Mg₃CdTe₄ in P-43m, interstitial Na, ordered structure, atoms exchanged with the bulk elements; r2SCAN+rVV10 with HSE06 band edges (remark: a lower state may be missing; not checked against measurements); defect formation energy E^f for a mid-gap Fermi level -0.69 eV; defect charge state q (E_F at midgap) 1 e
ceria (CeO₂), Pb-on-Ce substitution, μ_i = μ_i(pure element) for every species; r2SCAN with HSE06 band edges (remark: not checked against measurements); defect formation energy E^f for a mid-gap Fermi level 9.25 eV; defect charge state q (E_F at midgap) 0.00 e